Crystal  Symmetry  Method  Result
Sr3PbTe4  Pm-3m  r²SCAN+rVV10  magnetic moment 0.0 μB/atom
CrNiSb2  P-3m1  DFT (r2SCAN)  volume per atom 19 Å3/atom